Calculated properties

Q: What does r²SCAN with HSE06 band edges give for interstitial Sc in ScWN3 in R3c (remark: further charges may be stable)?
A: The zero phonon line (hole capture at charge +1) is 1.70 eV, the relaxation energy (hole capture at charge +1) is 0.44 eV, the mean phonon energy (hole capture at charge +1) is 54 meV, the emission peak if radiative (hole capture at charge +1) is 1.26 eV and the emission width at 300 K (hole capture at charge +1) is 0.41 eV.

Task: estimate the r²SCAN+SOC result for Ba4MgSi2N6 in Fddd.
Answer: undoped carriers of each sign (900 K) 2.6e+15 per cm³

Task: estimate the DFT (r2SCAN) result for Ti4Au2Zn5 in P2/m.
Answer: field gradient Vzz (Au) 17.1 ×10²¹ V/m², field gradient's asymmetry (Au) 0.67, quadrupole coupling size (Au) 226 MHz and highest NQR line (Au) 121 MHz

Task: estimate the DFT (r2SCAN) result for Ca4Ag2Au in R-3m.
Answer: field gradient Vzz (Au) -0.52 ×10²¹ V/m², field gradient's asymmetry (Au) 0.00, quadrupole coupling size (Au) 6.83 MHz and highest NQR line (Au) 3.41 MHz

Task: estimate the DFT (r2SCAN) result for melt-quenched amorphous CoB (atomic ratio Co:B = 76:24) (remark: a learned potential made the glass).
Answer: Young's modulus 168.116 GPa

Task: estimate the r²SCAN+SOC result for MnNi2Al5 in I4/mmm.
Answer: orbital moments (spins along c, Mn) 0.014 μB and orbital moments (spins along a, Mn) 0.015 μB

Q: What does DFT (r2SCAN) give for Li2NbO3 in P-1?
A: The net magnetic moment is 0.00 μB per atom.

Task: estimate the r²SCAN+SOC result for Ti6Co5 in Cmmm.
Answer: magnetic anisotropy constant 0.014 MJ/m³ and magnetic anisotropy energy 0.0027 meV per magnetic atom

Task: estimate the DFT (r2SCAN) result for CaAuZnGa2 in Imm2.
Answer: quadrupole coupling size (Au) 164 MHz and highest NQR line (Au) 89.7 MHz

Task: estimate the DFT (r2SCAN) result for Ba6RhPt2 in Pnnm.
Answer: field gradient Vzz (Pt) -2.50 ×10²¹ V/m² and field gradient's asymmetry (Pt) 0.60

Q: What does r²SCAN+rVV10 shifted to the HSE06 gap give for Rb2CuCl7 in I4/mmm?
A: The direct absorption at 589 nm is 42 per μm.

Q: What does hybrid DFT (HSE06) give for interstitial tin in Sr2Sn in Pnma?
A: The transition level above valence band (+1/0) is 0.10 eV, the transition level below conduction band (+1/0) is 0.49 eV, the transition level above valence band (0/-1) is 0.48 eV, the transition level below conduction band (0/-1) is 0.11 eV, the transition level above valence band (-1/-2) is 0.51 eV and the transition level below conduction band (-1/-2) is 0.08 eV.

Task: estimate the HSE06+SOC result for free carriers (electrons) in BaAl2Si3O4N4 in Cmc2_1.
Answer: Seebeck coefficient at 600 K (doping 1e+21 per cm³) -37 μV/K

Q: What does DFT (r2SCAN) give for Sr3Ir2As4 in C2/m?
A: The field gradient Vzz (Ir) is 7.60 ×10²¹ V/m², the field gradient's asymmetry (Ir) is 0.37, the quadrupole coupling size (Ir) is 150 MHz and the highest NQR line (Ir) is 76.7 MHz.

Q: What does DFT (r2SCAN) give for ZnCrIrO6 in P42nm?
A: The field gradient Vzz (Ir) is -18.4 ×10²¹ V/m², the field gradient's asymmetry (Ir) is 0.10, the quadrupole coupling size (Ir) is 364 MHz and the highest NQR line (Ir) is 182 MHz.

Task: estimate the r²SCAN+SOC result for Hf3Co2Ga4 in P-6.
Answer: magnetic anisotropy constant -0.080 MJ/m³ and magnetic anisotropy energy -0.071 meV per magnetic atom

Q: What does r²SCAN with hybrid band edges give for the a-Ti0.8Hf0.2O2/GaN interface (remark: a learned potential made the glass; this method failed a lab check: barrier for electrons)?
A: The electron barrier is 0.748 eV.

Q: What does DFT (r2SCAN) give for YFe2SiB in I4mm?
A: The Curie Weiss temperature is 188 K, the fastest magnon speed is 30 km/s and the slowest magnon speed is 24 km/s.

Task: estimate the DFT (r2SCAN) result for Mg4Pt2Ag3 in C2/m.
Answer: field gradient Vzz (Pt) -7.28 ×10²¹ V/m² and field gradient's asymmetry (Pt) 0.13

Q: What does DFT (r2SCAN) give for Cu3CdTi4O12 in Im-3 (at 300 K)?
A: The median free path (heat carriers) is 2.8 nm and the median lifetime (heat carriers) is 0.84 ps.

Task: estimate the r²SCAN+rVV10 result for K2BiAuCl6 in P1.
Answer: field gradient Vzz (Au) -36.2 ×10²¹ V/m² and field gradient's asymmetry (Au) 0.16

Q: What does HSE06+SOC give for holes in Mg2Ir5SiB2 in P4/mbm?
A: The Seebeck coefficient at 900 K (doping 1e+21 per cm³) is 5 μV/K.

Q: What does hybrid DFT (HSE06) give for CuMn2O6 in P-31m?
A: The sizes of the largest moments within atomic spheres (Mn) is 2.67 μB, the sizes of the largest moments within atomic spheres (Cu) is 1.09 μB and the sizes of the largest moments within atomic spheres (O) is 0.51 μB.

Task: estimate the r²SCAN+SOC result for FeRh2Ir2 in Immm.
Answer: orbital moments (spins along [0.86 0 1], Fe) 0.118 μB, orbital moments (spins along [0.86 0 1], Rh) -0.004 μB, orbital moments (spins along [0.86 0 1], Ir) 0.006 μB and orbital moments (spins along b, Rh) 0.006 μB